DFT results

r2SCAN+rVV10 gives Bi5Se5S2 in C2/m an elongation of the equilibrium shape of 1.05, a flatness of the equilibrium shape of 1.22, a share of the equilibrium shape on its main form of face of 23 %, a mean surface energy of the equilibrium shape of 0.38 J/m², a formation energy of a 5 nm particle of -0.285 eV per atom and a sphericity of the equilibrium shape of 0.93. r2SCAN meta-GGA gives Y5HfN4 in C2/m an elongation of the equilibrium shape of 1.03, a flatness of the equilibrium shape of 1.177, a share of the equilibrium shape on its main form of face of 51 %, a mean surface energy of the equilibrium shape of 0.95 J/m², a formation energy of a 5 nm particle of -1.340 eV per atom and a sphericity of the equilibrium shape of 0.84.